Computed values

| Compound | Case | Theory | Remark | Standard Gibbs energy change at 25 °C [kJ/mol] |
|---|---|---|---|---|
| aqueous conversion of [SnCl2(H2O)] (trigonal pyramidal, singlet) to [SnCl2(H2O)2] (seesaw, singlet) | balancing H2O in the liquid state | LC-ωPBE-D3(BJ)/SMD//B3LYP-D4 with no outer waters | not checked against measurements | 5.4 |
| the aqueous conversion of [WO(C6H4O2)(OH)(H2O)2] (distorted octahedral, doublet, ligand bound by 2 phenolic O) to [WO(C6H4O2)(OH)(H2O)] (trigonal bipyramidal, doublet, ligand bound by 2 phenolic O) | balanced by liquid water; ligand, in any protonation state: catecholate | PBE0-D3(BJ)/SMD//B3LYP-D4 with no outer waters | not checked against measurements | -3.2 |
| aqueous conversion of [Zr(C5H7O2)2(OH)2] (distorted octahedral, singlet, ligand bound by 4 carbonyl O) to [Zr(C5H7O2)2(OH)2(H2O)] (pentagonal bipyramidal, singlet, ligand bound by 4 carbonyl O) | balanced by liquid water; ligand, in any protonation state: acetylacetonate | ωB97M-V/SMD//B3LYP-D4 with no outer waters | not checked against measurements | 14.3 |
| aqueous conversion of [CdBr(H2O)5]⁺ (distorted octahedral, singlet) to [CdBr(H2O)3]⁺ (tetrahedral, singlet) | balancing H2O in the liquid state | PBE0-D3(BJ)/SMD//B3LYP-D4 with no outer waters | not checked against measurements | 7.4 |
| aqueous conversion of [Ru(NH3)3(H2O)4]⁴⁺ (capped trigonal prismatic, singlet) to [Ru(NH3)3(H2O)3]⁴⁺ (octahedral, triplet) | balancing H2O in the liquid state | PBE0-D3(BJ)/SMD//B3LYP-D4 with no outer waters | not checked against measurements | -42.5 |
| aqueous conversion of [Ce(C3H2O4)3(H2O)2]³⁻ (distorted square antiprismatic, doublet, ligand bound by 6 carboxyl O) to [Ce(C3H2O4)3]³⁻ (octahedral, doublet, ligand bound by 6 carboxyl O) | balanced by liquid water; ligand, in any protonation state: malonate | ωB97M-V/SMD//B3LYP-D4 with no outer waters | not checked against measurements | 2.5 |
| the aqueous conversion of [Zr(C2H4NO2)(OH)2(H2O)3]⁺ (pentagonal bipyramidal, singlet, ligand bound by 1 amine N and 1 carboxyl O) to [Zr(C2H5NO2)(OH)3(H2O)2]⁺ (octahedral, singlet, ligand bound by 1 carboxyl O, protonated at amine N) | balanced by liquid water; ligand, in any protonation state: glycinate | ωB97M-V/SMD//B3LYP-D4 with no outer waters | not checked against measurements | 4.2 |
| aqueous conversion of [Pb(C2H7O7P2)(H2O)4]⁺ (distorted pentagonal pyramidal, singlet, ligand bound by 2 phosphoryl O, protonated at alcohol O and phosphoryl O ×3) to [Pb(C2H7O7P2)(H2O)2]⁺ (seesaw, singlet, ligand bound by 2 phosphoryl O, protonated at alcohol O and phosphoryl O ×3) | balanced by liquid water; ligand, in any protonation state: 1-hydroxyethane-1,1-diphosphonate | ωB97M-V/SMD//B3LYP-D4 with no outer waters | not checked against measurements | -10.6 |
| aqueous conversion of [Mg(C2H3O2)(OH)(H2O)4] (octahedral, singlet, ligand bound by 1 carboxyl O) to [Mg(C2H3O2)(OH)(H2O)2] (trigonal bipyramidal, singlet, ligand bound by 2 carboxyl O) | balanced by liquid water; ligand, in any protonation state: acetate | PBE0-D3(BJ)/SMD//B3LYP-D4 with no outer waters | not checked against measurements | 1.4 |
| aqueous conversion of [La(C2O4)(OH)(H2O)5] (distorted dodecahedral, singlet, ligand bound by 2 carboxyl O) to [La(C2O4)(OH)(H2O)3] (trigonal prismatic, singlet, ligand bound by 2 carboxyl O) | balanced by liquid water; ligand, in any protonation state: oxalate | LC-ωPBE-D3(BJ)/SMD//B3LYP-D4 with no outer waters | not checked against measurements | -15.0 |
| aqueous conversion of [Cu(C10H13N2O8)]⁻ (distorted octahedral, doublet, ligand bound by 2 amine N and 4 carboxyl O, protonated at carboxyl O) to [Cu(C10H13N2O8)(H2O)]⁻ (octahedral, doublet, ligand bound by 2 amine N and 3 carboxyl O, protonated at carboxyl O) | balanced by liquid water; ligand, in any protonation state: ethylenediaminetetraacetate | r2SCAN-D4/SMD//B3LYP-D4 with no outer waters | not checked against measurements | 10.8 |
| aqueous conversion of [SiO2(C6H5O3)(OH)]²⁻ (tetrahedral, singlet, ligand bound by 1 phenolic O) to [Si(C6H5O3)(OH)5]²⁻ (octahedral, singlet, ligand bound by 1 phenolic O) | balanced by liquid water; ligand, in any protonation state: maltolate | r2SCAN-D4/SMD//B3LYP-D4 with no outer waters | not checked against measurements | 18.3 |
| the aqueous conversion of [RuO2(C2O4)(H2O)] (trigonal bipyramidal, triplet, ligand bound by 2 carboxyl O) to [RuO(C2O4)(OH)2(H2O)] (octahedral, singlet, ligand bound by 2 carboxyl O) | balanced by liquid water; ligand, in any protonation state: oxalate | r2SCAN-D4/SMD//B3LYP-D4 with no outer waters | not checked against measurements | -5.7 |
| aqueous conversion of [Ru(H2PO4)(OH)3(H2O)2] (octahedral, triplet, ligand bound by 1 phosphoryl O, protonated at phosphoryl O ×2) to [Ru(H2PO4)(OH)3(H2O)2] (octahedral, singlet, ligand bound by 1 phosphoryl O, protonated at phosphoryl O ×2) | ligand, in any protonation state: phosphate | LC-ωPBE-D3(BJ)/SMD//B3LYP-D4 with no outer waters | not checked against measurements | 40.2 |
| aqueous conversion of [Sr(C2H4NO2)(OH)(H2O)6] (distorted dodecahedral, singlet, ligand bound by 1 carboxyl O) to [Sr(C2H4NO2)(OH)(H2O)4] (capped octahedral, singlet, ligand bound by 1 amine N and 1 carboxyl O) | balanced by liquid water; ligand, in any protonation state: glycinate | r2SCAN-D4/SMD//B3LYP-D4 with no outer waters | not checked against measurements | 8.9 |
| the aqueous conversion of [Ta(C6H10NO4)(OH)2(H2O)] (capped trigonal prismatic, singlet, ligand bound by 2 alcohol O, 1 amine N and 1 carboxyl O) to [Ta(C6H10NO4)(OH)2] (octahedral, singlet, ligand bound by 2 alcohol O, 1 amine N and 1 carboxyl O) | balanced by liquid water; ligand, in any protonation state: bicinate | ωB97M-V/SMD//B3LYP-D4 with 12 explicit outer waters and a learned potential's vibrations | not checked against measurements; unsure by about 10 kJ/mol | 17.0 |
| the aqueous conversion of [Ce(CHO2)(H2O)7]²⁺ (dodecahedral, doublet, ligand bound by 1 carboxyl O) to [Ce(CHO2)(H2O)7]²⁺ (capped square antiprismatic, doublet, ligand bound by 2 carboxyl O) | ligand, in any protonation state: formate | ωB97M-V/SMD//B3LYP-D4 with no outer waters | not checked against measurements | 0.2 |
| aqueous conversion of [Zr(C3H6NO3)(OH)3(H2O)] (distorted octahedral, singlet, ligand bound by 1 amine N and 1 carboxyl O, protonated at alcohol O) to [Zr(C3H6NO3)(OH)3(H2O)2] (octahedral, singlet, ligand bound by 1 carboxyl O, protonated at alcohol O) | balanced by liquid water; ligand, in any protonation state: L-serinate | ωB97M-V/SMD//B3LYP-D4 with no outer waters | not checked against measurements | 18.6 |
| aqueous conversion of [Fe(CH2N5)2(H2O)4] (octahedral, quintet, ligand bound by 2 ring N) to [Fe(CH2N5)(CH3N5)(OH)(H2O)3] (octahedral, quintet, ligand bound by 2 ring N, protonated at ring N) | balanced by liquid water; ligand, in any protonation state: 5-aminotetrazolate | ωB97M-V/SMD//B3LYP-D4 with 12 explicit outer waters and a learned potential's vibrations | not checked against measurements; unsure by about 10 kJ/mol | 10.0 |
| aqueous conversion of [Ce(C6H5O3)(H2O)6]²⁺ (dodecahedral, doublet, ligand bound by 1 carbonyl O and 1 phenolic O) to [Ce(C6H5O3)(H2O)7]²⁺ (capped square antiprismatic, doublet, ligand bound by 1 carbonyl O and 1 phenolic O) | balanced by liquid water; ligand, in any protonation state: maltolate | ωB97M-V/SMD//B3LYP-D4 with no outer waters | not checked against measurements | 3.2 |
| aqueous conversion of [Mn(C6H4O2)(OH)(H2O)2]⁻ (distorted trigonal bipyramidal, sextet, ligand bound by 2 phenolic O) to [Mn(C6H5O2)(OH)2(H2O)]⁻ (tetrahedral, sextet, ligand bound by 1 phenolic O, protonated at phenolic O) | balanced by liquid water; ligand, in any protonation state: catecholate | LC-ωPBE-D3(BJ)/SMD//B3LYP-D4 with no outer waters | not checked against measurements | 19.7 |
| the aqueous conversion of [Pb(C2H7NO)(OH)(H2O)]⁺ (seesaw, singlet, ligand bound by 1 alcohol OH and 1 amine N, protonated at coordinated alcohol O) to [Pb(C2H6NO)(H2O)3]⁺ (square pyramidal, singlet, ligand bound by 1 alcohol O and 1 amine N) | balanced by liquid water; ligand, in any protonation state: ethanolamine | ωB97M-V/SMD//B3LYP-D4 with 12 explicit outer waters and a learned potential's vibrations | not checked against measurements; unsure by about 10 kJ/mol | 7.0 |
| aqueous conversion of [Bi(C6H5O2)(H2O)6]²⁺ (distorted pentagonal bipyramidal, singlet, ligand bound by 1 phenolic O, protonated at phenolic O) to [Bi(C6H5O2)(H2O)5]²⁺ (pentagonal bipyramidal, singlet, ligand bound by 1 phenolic O and 1 phenolic OH, protonated at coordinated phenolic O) | balanced by liquid water; ligand, in any protonation state: catecholate | PBE0-D3(BJ)/SMD//B3LYP-D4 with no outer waters | not checked against measurements | -12.0 |
| aqueous conversion of [Ce(C2H3O3)(H2O)7]²⁺ (dodecahedral, doublet, ligand bound by 1 carboxyl O, protonated at alcohol O) to [Ce(C2H3O3)(H2O)6]²⁺ (dodecahedral, doublet, ligand bound by 1 alcohol OH and 1 carboxyl O, protonated at coordinated alcohol O) | balanced by liquid water; ligand, in any protonation state: glycolate | ωB97M-V/SMD//B3LYP-D4 with 12 explicit outer waters and a learned potential's vibrations | not checked against measurements; unsure by about 10 kJ/mol | 17.0 |
| the aqueous conversion of [WO2(C4H3O5)(OH)]²⁻ (distorted octahedral, singlet, ligand bound by 1 alcohol O and 2 carboxyl O) to [WO2(C4H3O5)(OH)(H2O)]²⁻ (octahedral, singlet, ligand bound by 1 alcohol O and 1 carboxyl O) | balanced by liquid water; ligand, in any protonation state: L-malate | ωB97M-V/SMD//B3LYP-D4 with no outer waters | not checked against measurements | 20.3 |
| aqueous conversion of [Ru(CH2N5)(CH3N5)(OH)2(H2O)2] (octahedral, doublet, ligand bound by 2 ring N, protonated at ring N) to [Ru(CH2N5)2(OH)(H2O)3] (octahedral, doublet, ligand bound by 2 ring N) | balanced by liquid water; ligand, in any protonation state: 5-aminotetrazolate | ωB97M-V/SMD//B3LYP-D4 with no outer waters | not checked against measurements | -1.7 |
| aqueous conversion of [Ti(C2H3O2)(H2O)5]²⁺ (pentagonal bipyramidal, doublet, ligand bound by 2 carboxyl O) to [Ti(C2H3O2)(H2O)5]²⁺ (octahedral, doublet, ligand bound by 1 carboxyl O) | ligand, in any protonation state: acetate | LC-ωPBE-D3(BJ)/SMD//B3LYP-D4 with no outer waters | not checked against measurements | -3.0 |
| aqueous conversion of [Pt(C2H7NO)2]²⁺ (square planar, singlet, ligand bound by 2 alcohol OH and 2 amine N, protonated at coordinated alcohol O ×2) to [Pt(C2H7NO)2(H2O)2]²⁺ (square planar, singlet, ligand bound by 2 amine N, protonated at alcohol O ×2) | balanced by liquid water; ligand, in any protonation state: ethanolamine | PBE0-D3(BJ)/SMD//B3LYP-D4 with no outer waters | not checked against measurements | 16.5 |